With r²SCAN+rVV10, we obtain for Na-Ga co-doped h-BN-like ZnO (25% Na, 25% Ga of cation sites), constrained to be planar (stress-free, one quasi-random Zn24Na12Ga12O48 cell) an effective CN of Zn of 4.3, an average bond length of Zn of 2.021 Å, an effective CN of Na of 4.7, an average bond length of Na of 2.241 Å, an effective CN of Ga of 4.3 and an average bond length of Ga of 1.916 Å. With rev-vdW-DF2 on r²SCAN+rVV10 geometries, we obtain for 1T-HfSe₂ monolayer, free-standing, with adjacent upper-face and lower-face Se vacancies at minimum separation and one Mo atom (remark: not checked against measurements; may not be converged; the empty opening is metastable) an activation energy for penetration of the sheet from the site where it lands of 1.06 eV. With r²SCAN ΔSCF on r²SCAN+rVV10 geometries, we obtain for a C atom (bonded to 3 H and O) of intact adsorbed MeOH on bare Si(100) p(2×2) surface with tilted dimers (coverage 0.85 per nm²) (remark: not checked against measurements; less sure, as electrons probably drifted into a level that the hole pulls down) a C 1s binding energy shift relative to C bonded to 3 H and O in gas-phase methanol of -0.21 eV and a final-state (screening) part of the C 1s shift (relative to C bonded to 3 H and O in gaseous MeOH) of -2.42 eV. With PBE0-D3(BJ)//ωB97X-D3(BJ), we obtain for the gas-phase dissociative ionization e⁻ + MoMeCl5 → MoCl5⁺ + CH3 + 2 e⁻ (remark: not checked against measurements) a thermodynamic energy threshold E_thr at 0 K of 9.57 eV. With detailed balance with unit sticking on RPBE//rev-vdW-DF2, we obtain for HF adspecies on the Si termination of NbSi₂(10-12) (remark: the same calculation in rev-vdW-DF2 missed its lab check on binding energies) a log10(k_des/s⁻¹) at 200 °C of 13.6, a log10(k_des/s⁻¹) at 300 °C of 13.5 and a log10(k_des/s⁻¹) at 400 °C of 13.5. With RPBE, we obtain for Ni on Si's site in Ni3Si [Pm-3m] (remark: it's magnetic in only some functionals) a μ_Ni of the defect atom (local, > 0 if aligned with the cell moment) of 0.00 μ_B. Calculations on CH₃CH(CH₂)CH₃ adspecies on the Al termination of Al₃Ta(110) with r²SCAN+rVV10//rev-vdW-DF2 (remark: the same calculation in rev-vdW-DF2 missed its lab check) yield an E_f (vs. CH₄(g), H₂(g)) of 2.43 eV. Calculations on the gas-phase dissociative ionization e⁻ + Ni(C2H4)(CO)3 → Ni(CO)3⁺ + C2H4 + 2 e⁻ with r²SCAN-D4//ωB97X-D3(BJ) (remark: not checked against measurements; the double hybrid and the other functionals disagree) yield a thermodynamic energy threshold E_thr at 0 K of 9.54 eV. With rev-vdW-DF2, we obtain for a single phosphorus atom substituted into the palladium lattice 2.3 Å beneath the (111) face (P relaxes off the site) a vertical offset of P above the highest atoms of the clean substrate of -1.55 Å, an off-centre displacement of the phosphorus atom of 0.97 Å, a distance from the phosphorus atom to its nearest palladium neighbor of 2.28 Å, a Bader charge of the phosphorus atom of 0.38 e and a maximum atomic displacement d_max in the host of 0.39 Å. Calculations on the Σ25 (710)[001] symmetric tilt grain boundary in fcc Ir with DFT-r2SCAN (remark: not checked against measurements) yield a work of separation per unit area of 4.66 J/m^2. With rev-vdW-DF2, we obtain for the reaction TiCl4* + AlH2* → AlH2Cl* + TiCl3* on Al-terminated γ-TiAl(110) (remark: this method missed its lab check) an activation energy Ea (reference: reactants adsorbed separately) of 0.39 eV. Calculations on a surface O atom (bonded to 2 H and Zr; donating an H bond to O, donating an H bond to S; 0.6 Å above the adsorbate-free surface's top heavy atom) beside reacted H2S (split into SH (on Zr) and H (on O)) on hydroxylated monoclinic ZrO₂(-111) surface (4.5 bridging OH/nm²) (coverage 0.75 per nm²) with HSE06 ΔSCF on r²SCAN+rVV10 geometries (remark: its lab check passed, but had no case like this; other products may be lower) yield an O 1s binding energy (referenced to the vacuum level of the adsorbate-free surface, calibrated to one measured line) of 537.86 eV and an O 1s relative binding energy (substrate line set to zero) of 3.23 eV. With PBEsol ΔSCF on r²SCAN+rVV10 geometries, we obtain for a surface N atom (bonded to 2 H and Si, and to Hf of the adsorbate; donating an H bond to N; level with the adsorbate-free surface's top heavy atom) beside the adsorbed product of the step N-H* + HfCl4 → N-HfCl3* + HCl on amorphous Si₃N₄ with NH₂ and NH surface densities of 4.3 and 4.3 nm⁻², respectively (coverage 0.86 per nm²) (remark: its lab check passed, but had no case like this; one small patch, and a learned potential made the glass; the surface is metastable, as it has a lower form; the product may have lower forms) a N 1s binding energy (referenced to the vacuum level of the adsorbate-free surface, calibrated to one measured line) of 403.24 eV and a N 1s relative binding energy (substrate line set to zero) of 2.07 eV. With transition-state theory on optB88-vdW//r²SCAN+rVV10 (no better than guessing on published processes), we obtain for the initial uptake of (2,4-dimethylpentadienyl)(ethylcyclopentadienyl)ruthenium with no inhibitor on clean Ru(0001) vs. amorphous Al₂O₃ with 7.2 OH/nm² (precursor at 10 Pa) (remark: r2SCAN+rVV10 missed its lab check on sticking probabilities; first steps on ideal surfaces, not a film's selectivity; one patch of a glass that a learned potential made; the limits are for a further step that takes 1 s or no time; the slab has a lower form; this approach missed its lab check on selectivity; uptake on Ru(0001) may be too high) a lower bound on the uptake rate on Ru(0001) relative to that on Al₂O₃ at 150 °C, as log10 of 0.0 and an upper end of the range of log10(rate on Ru(0001) / rate on Al₂O₃) for uptake at 150 °C of 5.5. With r²SCAN+rVV10, we obtain for a slab model of the orthorhombic Pca21 Hf₀.₅Zr₀.₅O₂ (001) surface (free-standing, 2 cation layers) (polar axis c, Hf and Zr in alternate planes, in-plane lattice relaxed, with areas as cut, bare, faces named by its polarization as cut) (remark: not checked against measurements; the film left that phase as it relaxed, and what it became depends on the search; the k-mesh can miss a band edge) an IE (positive polar face) of 8.66 eV, an ionisation potential at the negatively polarised face of 8.66 eV, a χ (P⁺ surface) of 3.35 eV, an electron affinity (negative polarization face) of 3.35 eV and a computed VBM–CBM gap (counting any surface states) of 5.31 eV. Calculations on gaseous SbH2(NH2) (name: amidodihydridoantimony) with ωB97M-V without VV10//ωB97X-D3(BJ) yield a dipole moment of 1.00 D. Calculations on the gas-phase dissociative electron attachment e⁻ + GaMe2(OH) → GaMe(OH) + CH3⁻ with ωB97M-V//ωB97X-D3(BJ) (remark: not checked against measurements) yield a thermodynamic energy threshold E_thr at 0 K of 3.13 eV. With r²SCAN ΔSCF on r²SCAN+rVV10 geometries, we obtain for a C atom (bonded to 3 H and C; C-C 1.51 Å) of intact adsorbed AlMe2(OiPr) on amorphous SiO₂ surface at a coverage of 4.1 Si-CH₃ groups per nm² (coverage 0.69 per nm²) (remark: its lab check passed, but had no case like this; one small patch, and a learned potential made the glass) a C 1s binding energy (referenced to the vacuum level of the adsorbate-free surface, calibrated to one measured line) of 290.18 eV. With PBEsol ΔSCF on r²SCAN+rVV10 geometries, we obtain for a Cl atom (bonded to 2 Zn of the surface) of reacted HCl (split into Cl (on Zn) and H (on O)) on bare amorphous InGaZnO4 (coverage 0.86 per nm²) (remark: its lab check passed, but had no case like this; one small patch, and a learned potential made the glass; other products may be lower) a Cl 2p3/2 binding energy (referenced to the vacuum level of the adsorbate-free surface, calibrated to one measured line) of 204.54 eV. Calculations on a surface Ru atom (bonded to O and 9 Ru, and to Cl of the adsorbate; 1.1 Å below the adsorbate-free surface's top heavy atom; one of 4 alike) beside reacted GeCl4 (split into Cl2Ge (on O and Ru) and 2 × Cl (on Ru)) on (0001) face of ruthenium with 25% of its hcp hollows filled by oxygen in a 2×2 superstructure (coverage 0.99 per nm²) with RPBE ΔSCF on r²SCAN+rVV10 geometries (remark: its lab check passed, but had no case like this; other products may be lower) yield an EB(Ru 3d5/2) (EF = 0, calibrated to one experimental line) of 280.10 eV and a Ru 3d5/2 relative binding energy (substrate line set to zero) of 0.11 eV. With DFT-r2SCAN, we obtain for Co replacing W at a stacking fault with (110) fault plane in tungsten disilicide [I4/mmm] (with a shift of 1/4[1-11]) (remark: not checked against measurements; the guest's magnetic state differs between sites) an E_seg at the site nearest the fault plane, negative for binding of 0.209 eV and an E_seg at the most stable site near the fault, negative for binding of -0.203 eV. With r²SCAN+rVV10, we obtain for wurtzite AlN with Ca on 4.17% of the cation sites and Ti on 4.17% of the cation sites (stress-free, one quasi-random Al44Ca2Ti2N48 cell, single domain) (remark: not checked against measurements) a stress-form piezoelectric constant (e33) of 1.62 C/m2, a stress-form piezoelectric constant (e31) of -0.58 C/m2, a stress-form piezoelectric constant (e15) of -0.31 C/m2 and an effective piezoelectric stress coefficient e31,f of a clamped film of -1.14 C/m2. Calculations on Ru(PF₃)₃ adspecies on the Al termination of RuAl(100) with optB88-vdW//rev-vdW-DF2 (remark: the same calculation in rev-vdW-DF2 missed its lab check; some starts fell apart, so it may be short-lived) yield a formation energy taking Ru(s), HF(g), PH₃(g) and H₂(g) as the reference states of -9.02 eV. With ωB97M-V//ωB97X-D3(BJ), we obtain for gaseous SO2Br (name: bromodioxosulfur) a Br 4p weight in the excess-electron MO of the relaxed anion of 67 %, an O 2p weight in the excess-electron MO of the relaxed anion of 18 %, a S 3p weight in the excess-electron MO of the relaxed anion of 8 %, a S 3s weight in the excess-electron MO of the relaxed anion of 5 % and a root-mean-square radius of the excess electron's orbital at the optimized anion geometry of 1.9 Å.